Simulation summary

crystal  symmetry  system  functional  result
α-Al2O3  -  complex formed by hafnium substituting for aluminum and calcium substituting for aluminum, q = +2, S = 1, approximate C1 symmetry  DD-PBE0 on HSE06 geometries  summed spin population Σρ(Al) -0.04 electrons; summed spin population Σρ(Ca) 0.03 electrons; summed spin population Σρ(Hf) 0.00 electrons; summed spin population Σρ(O) 2.01 electrons
wurtzite AlN  -  complex formed by yttrium substituting for aluminum and hafnium substituting for aluminum, defect charge 0, electron spin 1/2, point symmetry ~C1  r2SCAN on HSE06 geometries  summed spin population Σρ(Al) 0.18 electrons; summed spin population Σρ(Hf) 0.31 electrons; summed spin population Σρ(N) 0.30 electrons; summed spin population Σρ(Y) 0.21 electrons
hafnon (HfSiO4)  -  complex formed by antisite silicon on the hafnium sublattice and aluminum substituting for silicon, defect charge -2, electron spin 1/2, point symmetry ~C1  r2SCAN on HSE06 geometries  summed spin population Σρ(Al) 0.00 electrons; summed spin population Σρ(Hf) 0.01 electrons; summed spin population Σρ(O) 0.34 electrons; summed spin population Σρ(Si) 0.65 electrons
h-BN  P63/mmc  Al on B's site next to Al on B's site, at the measured lattice, charge +1, spin 1/2, about C2 symmetry  r2SCAN on HSE06 geometries  summed spin population Σρ(Al) 0.00 electrons; summed spin population Σρ(B) 0.01 electrons; summed spin population Σρ(N) 0.99 electrons
cubic diamond (C)  -  complex formed by a beryllium substitutional and an aluminum substitutional, 0 charge state, S = 1/2, symmetry close to Cs  r2SCAN on HSE06 geometries  summed spin population Σρ(Al) 0.04 electrons; summed spin population Σρ(Be) 0.01 electrons; summed spin population Σρ(C) 0.95 electrons
rutile GeO2  P4_2/mnm, tetragonal  complex formed by gallium substituting for germanium and aluminum substituting for germanium, -1 charge state, S = 1/2, symmetry close to Cs  r2SCAN on HSE06 geometries  summed spin population Σρ(Al) -0.01 electrons; summed spin population Σρ(Ga) -0.01 electrons; summed spin population Σρ(Ge) -0.03 electrons; summed spin population Σρ(O) 1.04 electrons
rutile SnO2  -  complex formed by aluminum substituting for tin and aluminum substituting for tin, -1 charge state, S = 1/2, symmetry close to Cs  r2SCAN on HSE06 geometries  summed spin population Σρ(Al) -0.01 electrons; summed spin population Σρ(O) 1.03 electrons; summed spin population Σρ(Sn) -0.01 electrons